{"compound": "tetragonal AlGa2P3", "space_group": "#119", "method": "DFT (PBE)", "energy difference ΔE with respect to the C222 ordered configuration [meV atom⁻¹]": -0.488}
{"compound": "monoclinic ZrGe3O8", "space_group": "#13", "system": "P2/c order with 25% unlike pairs", "method": "MACE-MPA-0 (machine-learned potential)", "energy difference ΔE with respect to the C222 ordered configuration [meV atom⁻¹]": -20.49}